Compound  Space group  System  Theory  Result
MgZnSe2  P-4m2  (112) surface plane, MgZnSe2-terminated, with MgZnSe2 beneath  r2SCAN+rVV10  Se surface-atom displacement along the outward normal, referenced to the slab center 0.15 Å; Mg surface-atom displacement along the outward normal, referenced to the slab center -0.40 Å; Zn surface-atom displacement along the outward normal, referenced to the slab center -0.50 Å
CrNb3S6  P6322  (0001) surface plane, terminated by half a layer of Cr, with 3 S beneath  DFT (r2SCAN)  Cr surface-atom displacement along the outward normal, referenced to the slab center -0.21 Å
In2Te  Cmcm  (021) surface plane, Te-terminated, with In beneath  r2SCAN+rVV10  Te surface-atom displacement along the outward normal, referenced to the slab center 0.39 Å
NdMgSn  I4/mmm  (101) surface, ending in half a plane of Mg over Nd  DFT (r2SCAN)  Mg surface-atom displacement along the outward normal, referenced to the slab center -0.16 Å
2H-CuAlO2  -  (10-10) surface plane, CuO2-terminated, with 2 Al beneath  DFT (r2SCAN)  Cu surface-atom displacement along the outward normal, referenced to the slab center 0.00 Å; O surface-atom displacement along the outward normal, referenced to the slab center -0.02 Å
FeO  C2/m  (111) surface plane, FeO-terminated, with FeO beneath  r2SCAN+U  Fe surface-atom displacement along the outward normal, referenced to the slab center -0.13 Å; O surface-atom displacement along the outward normal, referenced to the slab center -0.09 Å
Mn2GeC  P63/mmc  (10-10) surface plane, terminated by Ge (out of Mn2Ge), with 2 Mn (out of Mn2Ge) and 2 C beneath  DFT (r2SCAN)  Ge surface-atom displacement along the outward normal, referenced to the slab center -0.01 Å
MgHg2CdTe4  I-42m  (102) surface, ending in MgHg2CdTe4 over MgHg2CdTe4  r2SCAN+rVV10  Te surface-atom displacement along the outward normal, referenced to the slab center 0.24 Å; Hg surface-atom displacement along the outward normal, referenced to the slab center -0.60 Å; Mg surface-atom displacement along the outward normal, referenced to the slab center -0.60 Å; Cd surface-atom displacement along the outward normal, referenced to the slab center -0.62 Å
fluorite-type PtGa2  Fm-3m  (110) surface, ending in half a plane of PtGa2 over PtGa2  DFT (r2SCAN)  Pt surface-atom displacement along the outward normal, referenced to the slab center -0.13 Å; Ga surface-atom displacement along the outward normal, referenced to the slab center -0.12 Å
Ba3Ge2B6O16  P-1  (011) surface plane, O-terminated, with O and B beneath  DFT (r2SCAN)  O surface-atom displacement along the outward normal, referenced to the slab center -0.28 Å
YP3O9  P21/m  (10-1) surface plane, terminated by 2 O, with 2 O (out of P2O2), O, 2 P (out of P2O2), PO, 2 O and 2 O beneath  DFT (r2SCAN)  O surface-atom displacement along the outward normal, referenced to the slab center 0.15 Å
BiNiSe  P213  (201) surface plane, Ni-terminated, with BiSe2 beneath  DFT (r2SCAN)  Ni surface-atom displacement along the outward normal, referenced to the slab center -1.24 Å